First-principles data

Si: silicon with 1 C, 2 O and 1 H added, and 1 Si removed, structure d6726a | PBEsol | energy referenced to the starting point -1.37 eV